{"formula": "Ag2CuSiTe4", "sg": "I-42m, tetragonal", "xc": "TM", "remark": "doubtful: it includes the strain energy of another functional's geometry", "E_form [eV/atom]": 0.0}
{"formula": "Be2Mg2SSe3", "sg": "P3m1, trigonal", "xc": "TM", "E_form [eV/atom]": -1.0}
{"formula": "NiPd2Cu3P6", "sg": "R-3", "xc": "DFT-r2SCAN", "E_form [eV/atom]": -0.1}
{"formula": "Ga2SeTe", "sg": "R3m, rhombohedral", "xc": "rev-vdW-DF2", "E_form [eV/atom]": -0.4}
{"formula": "Cd4SnTe5 (cadmium tin telluride)", "sg": "R3m, rhombohedral", "xc": "DFT-r2SCAN", "E_form [eV/atom]": -0.4}
{"formula": "Ti-Rh-Pt compound Ti3RhPt2", "sg": "P4/mmm, tetragonal", "xc": "WC", "E_form [eV/atom]": -0.9}
{"formula": "IrPtSi (iridium platinum silicide)", "sg": "F-43m, cubic", "xc": "DFT (LDA)", "E_form [eV/atom]": -0.7}
{"formula": "Mg3Zn3Te5Se", "sg": "Cm", "xc": "rVV10", "E_form [eV/atom]": -0.6}
{"formula": "Hf-Ru-Pt compound Hf3Ru2Pt", "sg": "P4/mmm, tetragonal", "xc": "r2SCAN+rVV10", "E_form [eV/atom]": -0.9}
{"formula": "MgCd4Hg3S8 (magnesium cadmium mercury sulfide)", "sg": "P3m1, trigonal", "xc": "N12", "E_form [eV/atom]": -0.5}
{"formula": "AgCuHgSe4Sn", "sg": "I-4, tetragonal", "xc": "MS2", "remark": "doubtful: it includes the strain energy of another functional's geometry", "E_form [eV/atom]": -0.2}
{"formula": "C2BiSbO6", "sg": "R3m", "xc": "optPBE-vdW", "E_form [eV/atom]": -1.3}
{"formula": "KNaAl2Si2", "sg": "P4mm", "xc": "DFT (LDA)", "E_form [eV/atom]": -0.1}
{"formula": "Lu-Co-Zn compound LuCoZn", "sg": "Imma, orthorhombic", "xc": "PET-OMat-S (machine-learned potential)", "E_form [eV/atom]": -0.3}
{"formula": "Pb4CdSe2Te3", "sg": "R3m", "xc": "rev-vdW-DF2", "E_form [eV/atom]": -0.4}
{"formula": "AsGa3In3N5", "sg": "P3m1, trigonal", "xc": "DFT-PBEsol", "E_form [eV/atom]": -0.1}
{"formula": "Fe-Be compound FeBe3", "sg": "P4/mmm, tetragonal", "xc": "DFT-r2SCAN", "remark": "not the ground state", "E_form [eV/atom]": -0.1}
{"formula": "BClN2Zn2", "sg": "C2/c, monoclinic", "xc": "PET-MAD-S 1.6 (machine-learned potential)", "E_form [eV/atom]": -0.8}
{"formula": "IrSnS (iridium tin sulfide)", "sg": "P21/c, monoclinic", "xc": "DFT-PBEsol", "E_form [eV/atom]": -0.5}
{"formula": "GeLa4S2Si", "sg": "I-4m2, tetragonal", "xc": "DFT-r2SCAN", "E_form [eV/atom]": -1.7}
{"formula": "Zr2NbN (zirconium niobium nitride)", "sg": "P63/mmc, hexagonal", "xc": "MS-PBEl", "E_form [eV/atom]": -0.7}
{"formula": "Y-Zn-In compound Y10ZnIn", "sg": "I4/mmm, tetragonal", "xc": "DFT-HSE06", "E_form [eV/atom]": -0.1}
{"formula": "AsGa3N4", "sg": "R3m, rhombohedral", "xc": "DFT-HSE06", "E_form [eV/atom]": 0.0}
{"formula": "K2Al2P2S", "sg": "C2/m", "xc": "PET-OMat-S (machine-learned potential)", "E_form [eV/atom]": -0.8}